First-principles data

1. HCl-modified H-Si(111) (originally one H on each top Si, 5.2 HCl/nm² added), recoil ejection of SiHCl2 from the surface, kick along the outward normal to the group SiHCl2 as a whole, which has 1 Si-Si bond to the surface and whose Si lies 2.82 Å below the highest atom, 1.15 nm² cell at 0 K, one trajectory after a recoil of 4.954 eV: r²SCAN molecular dynamics pull-back force on SiHCl2 at 18.39 fs 2.04 eV/Å, pull-back force on SiHCl2 at 35.99 fs 2.11 eV/Å, pull-back force on SiHCl2 at 57.99 fs 1.96 eV/Å, pull-back force on SiHCl2 at 86.59 fs 1.77 eV/Å, pull-back force on SiHCl2 at 126.19 fs 1.62 eV/Å, pull-back force on SiHCl2 at 220.79 fs 0.03 eV/Å